1. Fe$_4$Cd$_3$Ge in P4/mmm: HSE (remark: doubtful: it relaxed to a cell whose proportions differ from the given one's by over 8%) DOS within ~0.2 eV of E$_F$ 0.348 states/eV per atom, spin polarization ratio near the Fermi energy -27.78 %, largest atomic spin magnetic moment 3.310 Bohr magnetons
2. Ti3Nb3Ge4 in Amm2, +1% biaxial strain in the (001) plane: GGA-PBEsol DOS within ~0.2 eV of E$_F$ 0.409 states/eV per atom, ΔE vs. the undeformed cell 2.796 meV/atom, avg. in-plane stress (+ = tension) 2.899 GPa
3. Ag$_2$MnI$_6$ in Fm-3m: GGA-PBEsol DOS within ~0.2 eV of E$_F$ 0.400 states/eV per atom, spin polarization ratio near the Fermi energy 8.39 %, largest atomic spin magnetic moment 3.105 Bohr magnetons
4. In$_3$Sb$_2$As in I4/mmm, +1.6% [110] uniaxial strain: MS-PBEl DOS within ~0.2 eV of E$_F$ 0.568 states/eV per atom
5. CoNiSn$_6$ in R-3: rev-vdW-DF2 DOS within ~0.2 eV of E$_F$ 0.609 states/eV per atom
6. UCoAl in P-62m: rMS-RPBEl DOS within ~0.2 eV of E$_F$ 1.339 states/eV per atom, spin polarization ratio near the Fermi energy 48.86 %, largest atomic spin magnetic moment 1.262 Bohr magnetons
7. Hf2CoAl4 in Cm: HSE12s DOS within ~0.2 eV of E$_F$ 0.359 states/eV per atom
8. Al4N2AsSb in Pmm2, +2% biaxial strain in the (100) plane, other dimensions held: r2SCAN+SOC DOS within ~0.2 eV of E$_F$ 0.186 states/eV per atom
9. Co$_2$FePd in P4/nmm: HISS DOS within ~0.2 eV of E$_F$ 0.310 states/eV per atom, spin polarization ratio near the Fermi energy -40.43 %, largest atomic spin magnetic moment 3.252 Bohr magnetons
10. Sr4GaSi3 in Pmm2, +1% uniaxial strain along [001]: r²SCAN DOS within ~0.2 eV of E$_F$ 0.274 states/eV per atom, ΔE vs. the undeformed cell 0.517 meV/atom, stress along the uniaxial loading direction (positive for tension) 0.612 GPa
11. PdNiAu$_6$ in I4/mmm, biaxially strained by +2% in the (001) plane, cell otherwise fixed: r²SCAN DOS within ~0.2 eV of E$_F$ 0.443 states/eV per atom, ΔE vs. the undeformed cell 12.19 meV/atom, avg. in-plane stress (+ = tension) 5.694 GPa
12. Pu$_2$Rh$_2$In in P4/mbm, +4.5% [110]/[001] shear strain: HSE DOS within ~0.2 eV of E$_F$ 0.448 states/eV per atom, spin polarization ratio near the Fermi energy 20.55 %, largest atomic spin magnetic moment 4.669 Bohr magnetons
13. PbTiSe$_3$ in Pm-3m: LDA DOS within ~0.2 eV of E$_F$ 0.480 states/eV per atom
14. Ta$_3$Pd in Cmmm, pressure: 8 GPa: HSE DOS within ~0.2 eV of E$_F$ 0.733 states/eV per atom, mean Fermi velocity ⟨v$_F$⟩ 4.970 10⁵ m/s, arithmetic mean of the Voigt and Reuss shear moduli 55.23 GPa, Young's modulus (Voigt–Reuss–Hill average) 153.9 GPa, ν (Hill average) 0.393, polycrystalline longitudinal elastic wave velocity v$_l$ 4.379 km/s
15. La6FeCoSn2 in I4mm, -1% uniaxial strain along [100]: optB88-vdW DOS within ~0.2 eV of E$_F$ 0.678 states/eV per atom
16. HfTi3CrC5 in R3m, -2.25% biaxial strain in the (0001) plane: r²SCAN DOS within ~0.2 eV of E$_F$ 0.259 states/eV per atom, ΔE vs. the undeformed cell 18.94 meV/atom, avg. in-plane stress (+ = tension) -13.42 GPa
17. Pd2CuGe in Fm-3m: HSE12s DOS within ~0.2 eV of E$_F$ 0.318 states/eV per atom, mean Fermi velocity ⟨v$_F$⟩ 10.40 10⁵ m/s
18. Ru$_5$Co in P2/m, cell parameters taken from Fe$_5$Co: r²SCAN (remark: doubtful: a control may not isolate what it is meant to, or may not be quite as described) DOS within ~0.2 eV of E$_F$ 1.184 states/eV per atom
19. Ti5Ru3 in P4/mmm, +1.6% biaxial strain in the (100) plane: HSE12s DOS within ~0.2 eV of E$_F$ 0.577 states/eV per atom
20. Ba$_2$CaTaO$_6$ in C2/m: OFR2 DOS within ~0.2 eV of E$_F$ 0.963 states/eV per atom
21. Sc$_2$Pd$_3$Ag in P4mm, biaxially strained by +2% in the (001) plane, cell otherwise fixed: HLE17 DOS within ~0.2 eV of E$_F$ 0.603 states/eV per atom
22. Nb$_2$MoS$_2$Se$_4$ in P3m1, -1.2% [11-20] uniaxial strain: LDA DOS within ~0.2 eV of E$_F$ 0.613 states/eV per atom
23. Fe$_5$Pt$_3$ in I-4m2: MS1 DOS within ~0.2 eV of E$_F$ 0.618 states/eV per atom, spin polarization ratio near the Fermi energy -62.17 %, largest atomic spin magnetic moment 3.123 Bohr magnetons
24. Ag$_3$Al$_5$ in Cm, +2% (001) biaxial strain: r2SCAN+D3(BJ)-ATM+SOC DOS within ~0.2 eV of E$_F$ 0.269 states/eV per atom